Simulation summary

| formula | space group | case | functional | result |
|---|---|---|---|---|
| Hf7TiC8 | C2/m, no. 12 | substitutional Sc impurity at the Hf site (Sc_Hf) (site 4 of 4), substituted fraction x = 1/14 | HSE06 | electronic DOS in a window of about ±0.4 eV centered on the Fermi energy 0.124 states/eV per atom |
| Ti3TaAl8 | Amm2 | - | vdW-DF | electronic DOS in a window of about ±0.4 eV centered on the Fermi energy 0.439 states/eV per atom |
| Pt7PdGe3Si5 | Pm | neutral Ge vacancy (next to 2 Ge, 2 Pd and 4 Pt), 32-atom cell | HSE06 | electronic DOS in a window of about ±0.4 eV centered on the Fermi energy 0.188 states/eV per atom |
| PtZn3 | I4/mmm, no. 139 | substitutional Pd impurity at the Pt site (Pd_Pt), substituted fraction x = 1/9 | HSE06 | electronic DOS in a window of about ±0.4 eV centered on the Fermi energy 0.187 states/eV per atom |
| Pt2NiCu2Al7 | Cm, no. 8 | - | HSE12s | electronic DOS in a window of about ±0.4 eV centered on the Fermi energy 0.335 states/eV per atom |
| RuCo2Cu2Al5 | Amm2 | - | r2SCAN | electronic DOS in a window of about ±0.4 eV centered on the Fermi energy 0.339 states/eV per atom; spin polarization near EF -20.58 %; Voigt–Reuss–Hill shear modulus 93.74 GPa; E_Hill 235.1 GPa; largest local magnetic moment (spin contribution) 1.128 μB; Poisson's ratio (Hill) 0.254 |
| SnGe11 | R3 | neutral Ge-on-Sn antisite, 48-atom cell | r2SCAN | electronic DOS in a window of about ±0.4 eV centered on the Fermi energy 0.037 states/eV per atom |
| CaSn2Sb | P4/mmm, no. 123 | neutral Sn-site vacancy (V_Sn), calculated in a cell of 32 atoms | HSE06 | electronic DOS in a window of about ±0.4 eV centered on the Fermi energy 0.436 states/eV per atom |
| V4C2Si | Cmcm | Sb substituting for Si, 1 in 6 | r2SCAN+D3(BJ) | electronic DOS in a window of about ±0.4 eV centered on the Fermi energy 0.581 states/eV per atom |
| Pd2AuCu3 | P4/mmm, no. 123 | substitutional Zn impurity at the Pd site (Zn_Pd), substituted fraction x = 1/8 | PBEsol | electronic DOS in a window of about ±0.4 eV centered on the Fermi energy 0.311 states/eV per atom |
| TiCo2NiSi2 | P21/m, no. 11 | - | LDA | electronic DOS in a window of about ±0.4 eV centered on the Fermi energy 0.685 states/eV per atom |
| Mg2ZrRh | F-43m, no. 216 | neutral Mg-site vacancy (V_Mg) (next to 4 Mg and 4 Zr), calculated in a cell of 32 atoms | PBEsol | electronic DOS in a window of about ±0.4 eV centered on the Fermi energy 0.720 states/eV per atom |
| TaMo3S4Te4 | Pm, no. 6 | - | rev-vdW-DF2 | electronic DOS in a window of about ±0.4 eV centered on the Fermi energy 0.307 states/eV per atom |
| φ-AgIn2 | - | substitutional Al impurity at the In site (Al_In), x_Al = 25% | r2SCAN | electronic DOS in a window of about ±0.4 eV centered on the Fermi energy 0.357 states/eV per atom |
| Y3Ni2AuIn3 | P31m, no. 157 | substitutional La impurity at the Y site (La_Y), substituted fraction x = 1/9 | PBEsol | electronic DOS in a window of about ±0.4 eV centered on the Fermi energy 0.619 states/eV per atom |
| Ge3Si7C2 | Cm | neutral Ge vacancy (next to 4 Si), 36-atom cell | r2SCAN | electronic DOS in a window of about ±0.4 eV centered on the Fermi energy 0.097 states/eV per atom |